Simulation summary

With LAK, we obtain for Rb3MnO4 [I-42m, no. 121] a largest spin moment on one atom of 1.730 μB.

Calculations on Sr3NiO4 [R-3c, no. 167] (same cell size and shape as Ba3NiO4) with HSE yield a largest spin moment on one atom of 1.513 μB.

Calculations on NiGeO3 [R32] (R32 order with 75% unlike pairs) with HSE yield a largest spin moment on one atom of 1.730 μB and an energy relative to the R-3 order with 25% unlike pairs of 42.47 meV/atom.

With PBE0-1/3, we obtain for Ag2MnSeO6 [R3, no. 146] (same cell size and shape as Ag2MnTeO6) a largest spin moment on one atom of 3.173 μB and a median energy of the optical transitions of 7.839 eV.